Formula & Case & Functional & Remark & IR band intensity per simulation cell (electric field along the surface normal) [km/mol] \\
\hline
α-quartz SiO$_{2}$(10-10) with a vicinal silanol density of 7.6 nm⁻² & band of the Si-O stretch of OH bonded to Si (the lower in wavenumber of 2 such; 3 modes per cell) at the reacting site before the step O-H* + HfCl4 → O-HfCl3* + HCl, supercell cross-section 1.3 nm² & DFT (PBEsol) & not checked against measurements & 18 \\